DFT results

BiCdInCl6 [P-31c] was studied in r²SCAN+rVV10 shifted to the HSE06 gap, where its direct absorption edge (α = 1 μm⁻¹) equals 3.67 eV, its calculated absorption onset relative to the band gap equals 0.12 eV, its direct absorption edge (α = 10 μm⁻¹) equals 3.82 eV, its direct absorption coefficient at 589 nm equals 0.00 per μm and its maximum theoretical PV efficiency for a 0.5-micrometer-thick absorber (direct absorption only) equals 0.6 %.
C5H4O2N2 [P21/m] was studied in r²SCAN+rVV10 shifted to the HSE06 gap, where its direct absorption edge (α = 1 μm⁻¹) equals 4.36 eV, its calculated absorption onset relative to the band gap equals 0.03 eV, its direct absorption edge (α = 10 μm⁻¹) equals 5.25 eV, its direct absorption coefficient at 589 nm equals 0.00 per μm and its maximum theoretical PV efficiency for a 0.5-micrometer-thick absorber (direct absorption only) equals 0.0 %.
Within r²SCAN+U shifted to the HSE06 gap, AgNi2GaF8 [Cmmm] is found to have a direct absorption edge (α = 1 μm⁻¹) of 3.81 eV, a calculated absorption onset relative to the band gap of 0.48 eV, a direct absorption edge (α = 10 μm⁻¹) of 5.26 eV, a direct absorption coefficient at 589 nm of 0.00 per μm and a maximum theoretical PV efficiency for a 0.5-micrometer-thick absorber (direct absorption only) of 0.2 %.
Within r²SCAN+rVV10 shifted to the HSE06 gap, C3H8NaO6P [P21/c] is found to have a direct absorption edge (α = 1 μm⁻¹) of 6.08 eV, a calculated absorption onset relative to the band gap of 0.08 eV, a direct absorption edge (α = 10 μm⁻¹) of 6.15 eV, a direct absorption coefficient at 589 nm of 0.00 per μm and a maximum theoretical PV efficiency for a 0.5-micrometer-thick absorber (direct absorption only) of 0.0 %.
Within r²SCAN shifted to the HSE06 gap, Ra3CdTa2O9 [P-3m1] is found to have a direct absorption edge (α = 1 μm⁻¹) of 5.30 eV, a calculated absorption onset relative to the band gap of 0.14 eV, a direct absorption edge (α = 10 μm⁻¹) of 5.50 eV, a direct absorption coefficient at 589 nm of 0.00 per μm and a maximum theoretical PV efficiency for a 0.5-micrometer-thick absorber (direct absorption only) of 0.0 %.
Within r²SCAN shifted to the HSE06 gap, monoclinic AlCaNaSi₂O₇ [P2₁, No. 4] is found to have a direct absorption edge (α = 1 μm⁻¹) of 7.03 eV, a calculated absorption onset relative to the band gap of 0.54 eV, a direct absorption edge (α = 10 μm⁻¹) of 7.93 eV, a direct absorption coefficient at 589 nm of 0.00 per μm and a maximum theoretical PV efficiency for a 0.5-micrometer-thick absorber (direct absorption only) of 0.0 %.
Within r²SCAN+U shifted to the HSE06 gap, monoclinic Mg₃FeAl₁₂Si₄O₃₆B₄ [Pm, No. 6] is found to have a direct absorption edge (α = 1 μm⁻¹) of 6.28 eV, a calculated absorption onset relative to the band gap of 2.34 eV, a direct absorption edge (α = 10 μm⁻¹) of 7.77 eV, a direct absorption coefficient at 589 nm of 0.00 per μm and a maximum theoretical PV efficiency for a 0.5-micrometer-thick absorber (direct absorption only) of 0.0 %.
CsH2BrF8 [C2/m] was studied in r²SCAN shifted to the HSE06 gap, where its direct absorption edge (α = 1 μm⁻¹) equals 5.04 eV, its calculated absorption onset relative to the band gap equals 0.07 eV, its direct absorption edge (α = 10 μm⁻¹) equals 5.04 eV, its direct absorption coefficient at 589 nm equals 0.00 per μm and its maximum theoretical PV efficiency for a 0.5-micrometer-thick absorber (direct absorption only) equals 0.0 %.
Within r²SCAN+rVV10 shifted to the HSE06 gap, monoclinic AsOBr [C2, No. 5] is found to have a direct absorption edge (α = 1 μm⁻¹) of 3.62 eV, a calculated absorption onset relative to the band gap of 0.00 eV, a direct absorption edge (α = 10 μm⁻¹) of 4.05 eV, a direct absorption coefficient at 589 nm of 0.00 per μm and a maximum theoretical PV efficiency for a 0.5-micrometer-thick absorber (direct absorption only) of 0.8 %.
monoclinic C₅H₁₂ClNO [P2₁/c, No. 14] was studied in r²SCAN+rVV10 shifted to the HSE06 gap, where its direct absorption edge (α = 1 μm⁻¹) equals 7.60 eV, its calculated absorption onset relative to the band gap equals 0.21 eV, its direct absorption edge (α = 10 μm⁻¹) equals 7.75 eV, its direct absorption coefficient at 589 nm equals 0.00 per μm and its maximum theoretical PV efficiency for a 0.5-micrometer-thick absorber (direct absorption only) equals 0.0 %.
PbMnInBr5 [C2/c] was studied in r²SCAN+U+rVV10 shifted to the HSE06 gap, where its direct absorption edge (α = 1 μm⁻¹) equals 3.86 eV, its calculated absorption onset relative to the band gap equals 0.15 eV, its direct absorption edge (α = 10 μm⁻¹) equals 4.06 eV, its direct absorption coefficient at 589 nm equals 0.00 per μm and its maximum theoretical PV efficiency for a 0.5-micrometer-thick absorber (direct absorption only) equals 0.2 %.
tetragonal TbKCs₂F₆ [I4/m, No. 87] was studied in r²SCAN shifted to the HSE06 gap (remark: 4f levels left out), where its direct absorption edge (α = 1 μm⁻¹) equals 8.78 eV, its calculated absorption onset relative to the band gap equals 0.07 eV, its direct absorption edge (α = 10 μm⁻¹) equals 9.74 eV, its direct absorption coefficient at 589 nm equals 0.00 per μm and its maximum theoretical PV efficiency for a 0.5-micrometer-thick absorber (direct absorption only) equals 0.0 %.